Relaxed structures from a DFT study of the etch step (*Cl)(*PCl)GaCl2 → the surface without it + GaCl3(g) (GaCl3 leaving; once the site has reacted with 3 Cl2) on bare GaP(110)

They can include metastable forms and reference structures, such as a clean host or a free molecule. Learned potentials proposed many of the starting structures, and made any amorphous part.

A slab (Cl4Ga30P30), relaxed in r2SCAN+rVV10 with the first 24 atoms held:
64
Lattice="11.5331 0 0 0 10.8735 0 0 0 22.5" pbc="T T F"
P 1.923 1.507 6
P 5.767 1.509 6
P 9.61 1.507 6
P 1.922 6.945 6.001
P 5.767 6.945 6
P 9.611 6.945 6.001
Ga 0 0.376 6.609
Ga 3.845 0.375 6.609
Ga 7.688 0.375 6.609
Ga 0 5.812 6.609
Ga 3.845 5.813 6.609
Ga 7.689 5.813 6.609
Ga 1.923 2.694 8.055
Ga 5.767 2.695 8.055
Ga 9.611 2.694 8.055
P 0 4.058 8.123
P 3.844 4.06 8.124
P 7.689 4.06 8.124
Ga 1.922 8.131 8.055
Ga 5.767 8.131 8.055
Ga 9.611 8.131 8.055
P 0 9.496 8.125
P 3.844 9.496 8.125
P 7.689 9.496 8.125
P 1.942 1.333 10.008
P 5.746 1.333 10.008
P 9.611 1.363 10.045
Ga 0.015 5.455 10.036
Ga 3.845 5.477 10.036
Ga 7.673 5.457 10.037
P 9.611 6.815 10.04
P 1.928 6.857 10.075
P 5.761 6.858 10.075
Ga 3.844 10.776 10.118
Ga 7.691 10.865 10.051
Ga 11.531 10.865 10.05
Ga 1.95 2.728 11.882
Ga 5.739 2.728 11.882
P 0.002 4.042 11.933
P 7.687 4.042 11.933
Ga 9.611 2.687 12.011
P 3.844 4.091 11.976
Ga 9.611 8.088 12.047
P 0.018 9.455 11.962
P 7.671 9.455 11.962
Ga 2.058 8.211 12.082
Ga 5.631 8.211 12.084
P 3.844 9.733 12.182
Ga 7.829 0.266 13.496
Ga 11.394 0.266 13.497
Ga 0.028 5.774 13.475
Ga 3.843 5.833 13.537
Ga 7.659 5.773 13.474
P 1.845 1.481 13.94
P 5.846 1.482 13.94
P 9.611 1.538 14.146
P 1.909 6.943 14.096
P 5.779 6.942 14.096
P 9.61 6.877 14.081
Ga 3.846 0.757 15.133
Cl 1.126 2.997 15.169
Cl 6.564 2.998 15.168
Cl 3.847 9.564 15.709
Cl 3.845 2.006 16.899

A slab (Cl4Ga30P30), relaxed in r2SCAN+rVV10 with the first 24 atoms held:
64
Lattice="11.5331 0 0 0 10.8735 0 0 0 25" pbc="T T F"
P 1.923 1.507 6
P 5.767 1.509 6
P 9.61 1.507 6
P 1.922 6.945 6.001
P 5.767 6.945 6
P 9.611 6.945 6.001
Ga 0 0.376 6.609
Ga 3.845 0.375 6.609
Ga 7.688 0.375 6.609
Ga 0 5.812 6.609
Ga 3.845 5.813 6.609
Ga 7.689 5.813 6.609
Ga 1.923 2.694 8.055
Ga 5.767 2.695 8.055
Ga 9.611 2.694 8.055
P 0 4.058 8.123
P 3.844 4.06 8.124
P 7.689 4.06 8.124
Ga 1.922 8.131 8.055
Ga 5.767 8.131 8.055
Ga 9.611 8.131 8.055
P 0 9.496 8.125
P 3.844 9.496 8.125
P 7.689 9.496 8.125
P 1.942 1.333 10.008
P 5.747 1.333 10.008
P 9.611 1.363 10.045
Ga 0.015 5.455 10.036
Ga 3.845 5.477 10.036
Ga 7.673 5.457 10.037
P 9.611 6.815 10.04
P 1.928 6.858 10.075
P 5.761 6.859 10.075
Ga 3.845 10.776 10.118
Ga 7.691 10.865 10.05
Ga 11.531 10.865 10.051
Ga 1.95 2.727 11.882
Ga 5.739 2.728 11.882
P 0.002 4.042 11.933
P 7.687 4.042 11.933
Ga 9.611 2.687 12.011
P 3.844 4.091 11.975
Ga 9.611 8.088 12.047
P 0.018 9.455 11.962
P 7.671 9.455 11.962
Ga 2.058 8.211 12.083
Ga 5.631 8.211 12.085
P 3.844 9.734 12.182
Ga 7.829 0.266 13.497
Ga 11.394 0.266 13.497
Ga 0.029 5.774 13.474
Ga 3.843 5.833 13.536
Ga 7.659 5.773 13.474
P 1.845 1.481 13.94
P 5.845 1.482 13.94
P 9.611 1.539 14.146
P 1.909 6.942 14.096
P 5.779 6.942 14.096
P 9.61 6.877 14.081
Ga 3.846 0.755 15.133
Cl 1.128 2.997 15.169
Cl 6.562 2.998 15.17
Cl 3.847 9.561 15.708
Cl 3.845 2.001 16.9

A slab (Cl6Ga30P30), relaxed in r2SCAN+rVV10 with the first 24 atoms held:
66
Lattice="11.5331 0 0 0 10.8735 0 0 0 25" pbc="T T F"
P 1.923 1.507 6
P 5.767 1.509 6
P 9.61 1.507 6
P 1.922 6.945 6.001
P 5.767 6.945 6
P 9.611 6.945 6.001
Ga 0 0.376 6.609
Ga 3.845 0.375 6.609
Ga 7.688 0.375 6.609
Ga 0 5.812 6.609
Ga 3.845 5.813 6.609
Ga 7.689 5.813 6.609
Ga 1.923 2.694 8.055
Ga 5.767 2.695 8.055
Ga 9.611 2.694 8.055
P 0 4.058 8.123
P 3.844 4.06 8.124
P 7.689 4.06 8.124
Ga 1.922 8.131 8.055
Ga 5.767 8.131 8.055
Ga 9.611 8.131 8.055
P 0 9.496 8.125
P 3.844 9.496 8.125
P 7.689 9.496 8.125
P 1.942 1.314 10.008
P 5.766 1.311 9.981
P 9.593 1.344 10.029
Ga 3.863 5.502 10.01
Ga 7.675 5.467 10.036
Ga 11.523 5.476 10.012
P 9.603 6.844 10.064
P 1.918 6.855 10.103
P 5.77 6.875 10.073
Ga 3.858 10.777 10.119
Ga 7.691 10.826 10.064
Ga 11.513 10.853 10.085
Ga 1.994 2.742 11.846
P 11.513 3.965 11.82
Ga 5.81 2.624 11.903
P 3.926 4.035 11.864
P 7.69 4.046 11.906
Ga 9.569 2.629 12.01
Ga 2.021 8.349 12.021
P 7.669 9.497 12.036
Ga 9.613 8.117 12.094
Ga 5.646 8.232 12.075
P 11.51 9.544 12.063
P 3.858 9.752 12.199
Ga 11.378 5.566 13.428
Ga 7.657 0.425 13.517
Ga 4.074 5.662 13.462
Ga 7.666 5.716 13.502
P 1.931 6.618 13.743
Ga 11.318 0.267 13.783
P 5.608 1.442 13.941
P 1.725 1.642 13.938
P 9.496 1.618 14.147
P 9.611 6.838 14.135
P 5.808 6.951 14.12
Cl 6.235 3.1 15.127
Cl 1.035 3.248 15.106
Cl 1.821 7.095 15.728
Cl 4.012 9.648 15.711
Ga 2.588 0.365 15.78
Cl 0.442 10.186 15.856
Cl 2.814 1.58 17.519

A slab (Cl3Ga29P30), relaxed in r2SCAN+rVV10 with the first 24 atoms held:
62
Lattice="11.5331 0 0 0 10.8735 0 0 0 25" pbc="T T F"
P 1.923 1.507 6
P 5.767 1.509 6
P 9.61 1.507 6
P 1.922 6.945 6.001
P 5.767 6.945 6
P 9.611 6.945 6.001
Ga 0 0.376 6.609
Ga 3.845 0.375 6.609
Ga 7.688 0.375 6.609
Ga 0 5.812 6.609
Ga 3.845 5.813 6.609
Ga 7.689 5.813 6.609
Ga 1.923 2.694 8.055
Ga 5.767 2.695 8.055
Ga 9.611 2.694 8.055
P 0 4.058 8.123
P 3.844 4.06 8.124
P 7.689 4.06 8.124
Ga 1.922 8.131 8.055
Ga 5.767 8.131 8.055
Ga 9.611 8.131 8.055
P 0 9.496 8.125
P 3.844 9.496 8.125
P 7.689 9.496 8.125
P 1.94 1.338 10.013
P 5.758 1.331 10.003
P 9.602 1.372 10.046
Ga 3.866 5.459 10.036
Ga 7.676 5.456 10.043
Ga 11.523 5.461 10.025
P 1.927 6.82 10.037
P 9.605 6.832 10.06
P 5.767 6.855 10.074
Ga 3.851 10.788 10.127
Ga 7.692 10.85 10.059
Ga 11.524 10.871 10.054
P 0.011 4.024 11.894
P 3.856 4.02 11.932
P 7.67 4.053 11.937
Ga 2.038 8.303 11.888
Ga 1.932 2.635 11.971
Ga 5.778 2.629 11.951
Ga 9.594 2.694 12.025
P -0.001 9.513 12.004
P 7.676 9.499 12.012
Ga 9.609 8.125 12.067
Ga 5.648 8.23 12.054
P 3.846 9.721 12.199
Ga 7.748 0.426 13.486
Ga 11.468 0.429 13.493
Ga 11.376 5.641 13.501
Ga 4.051 5.688 13.497
Ga 7.655 5.743 13.514
P 1.933 6.736 13.732
P 1.966 1.431 14.01
P 5.694 1.392 13.974
P 9.605 1.588 14.14
P 9.582 6.898 14.145
P 5.797 6.979 14.127
Cl 6.321 3.046 15.169
Cl 1.263 3.086 15.171
Cl 1.902 7.95 15.387
